First-principles data

HSE predicts that BSi2P (space group I-42d) (at 6 GPa) has a theoretical energy band gap of 0.8 eV.
HSE gives Cs₄Zn₂SnSi (space group Amm2) a theoretical energy band gap of 0.9 eV.
GAM gives BaRaSe₂ (space group Pmmm) (3:3 superlattice) a theoretical energy band gap of 2.2 eV.
HSE gives tungsten monosulfide (space group P6̄m2) a theoretical energy band gap of 0.0 eV.